First-principles data

1. ordered In1.5Al0.5NP (P3m1, trigonal), neutral P vacancy (next to 3 Al and 1 In), 32-site supercell, all Δμ = 0 relative to the elemental phases: optB88-vdW (remark: doubtful: it includes the strain energy of another functional's geometry) formation enthalpy 3.19 eV